Hf2Ge (I4/mcm), (101) surface, 4.1 Å film by SevenNet-0 (machine-learned potential) → surface formation energy 1.79 J m⁻²
YCuOSe(100) (No. 129), 9.6 Å thick film by r2SCAN+D3(BJ)-ATM → surface formation energy 1.16 J m⁻²
VHfTaC₃(110) (No. 107), 6.6 Å thick film by DFT-HSE06 (remark: doubtful: it includes the strain energy of another functional's geometry) → surface formation energy 1.33 J m⁻²
Au₄Sn₂Bi₃(010) (No. 12), 4.2 Å thick film by PET-OMat-S (machine-learned potential) → surface formation energy 0.34 J m⁻²
AuAgCu₂(110) (No. 47), 8.8 Å thick film by DFT-PBEsol → surface formation energy 1.27 J m⁻²
alpha-FeSi₂(110), 7.6 Å thick film by optB86b-vdW (remark: doubtful: it includes the strain energy of another functional's geometry) → surface formation energy 2.03 J m⁻²
BaSiF₆(11-20) (No. 166), 7.2 Å thick film by DFT-HSE06 → surface formation energy 0.25 J m⁻²
SrMg₂InSn(100) (No. 107), 9.3 Å thick film by r2SCAN+SOC (remark: doubtful: it includes the strain energy of another functional's geometry) → surface formation energy 0.83 J m⁻²
TiCoAl(010) (No. 63), 10.4 Å thick film by MS-PBEl (remark: doubtful: it includes the strain energy of another functional's geometry) → surface formation energy 1.63 J m⁻²
RuBiSb(010) (No. 14), 13.6 Å thick film by DFT-r2SCAN → surface formation energy 1.04 J m⁻²
Ga₃B₂NP₄(11-20) (No. 160), 6.9 Å thick film by DFT-PBEsol → surface formation energy 0.78 J m⁻²
MoCoNi₂(001) (No. 63), 4.1 Å thick film by DFT-HSE06 (remark: doubtful: it includes the strain energy of another functional's geometry) → surface formation energy 2.32 J m⁻²
ordered Mg₀.₂Zn₀.₈Se(100) (No. 82), 18.0 Å thick film by PET-OMat-S (machine-learned potential) → surface formation energy 0.62 J m⁻²
KNa₂P(100) (No. 59), 14.7 Å thick film by HSE12 (remark: doubtful: it includes the strain energy of another functional's geometry) → surface formation energy 0.47 J m⁻²
MnAuAg(110) (No. 107), 4.7 Å thick film by DFT-HSE06 (remark: doubtful: it includes the strain energy of another functional's geometry) → surface formation energy 0.88 J m⁻²
TaRh₂(001) (No. 141), 12.0 Å thick film by r2SCAN+SOC → surface formation energy 2.81 J m⁻²